Computed values

compound & case & functional & remark & result \\
\hline
an O vacancy with added S near the interface of amorphous Al2O3 on amorphous InGaZnO4 & 5.1 Å into the amorphous Al2O3 from interface 1 & TASK & one site in one model; the glass itself may hold the carrier; the passivant doesn't stay bonded at the defect; the defect moves or rebonds away from this site; includes a wider rearrangement of the stack; an unsure charge correction; the same calculation in HSE06 missed its lab check & defect level (+6/+4) above E$_{V}$ of a-InGaZnO$_{4}$ 0.38 eV \\
missing gallium atom near the interface of amorphous HfO$_{2}$ grown on amorphous InGaZnO$_{4}$ & 1.0 Å into the amorphous InGaZnO4 from interface 1 & DFT-r2SCAN & one site in one model; the glass itself may hold the carrier; includes a wider rearrangement of the stack; an unsure charge correction; a broken-symmetry spin state; the same calculation in HSE06 missed its lab check & defect level (+4/0) above E$_{V}$ of a-InGaZnO$_{4}$ 0.41 eV \\
O vacancy in the vicinity of the a-InGaZnO$_{4}$/a-SiO$_{2}$ interface (model no. 2) & 1.2 Å into the amorphous InGaZnO4 from interface 1 & DFT-HSE06 & one site in one model; one charge is only metastable; the glass itself may hold the carrier; the defect moves or rebonds away from this site; a lower state of another sort isn't counted; an unsure charge correction; a lower structure may be missing; this method missed its lab check & defect level (+2/0) above E$_{V}$ of a-InGaZnO$_{4}$ 3.34 eV \\